Computed values

Within vdW-DF-cx, Rb substituting for K (8-fold site) in K2As3 (Fmmm) (1 in 12) (remark: doubtful: it includes the strain energy of another functional's geometry) is found to have a substitution energy of 0.0 eV.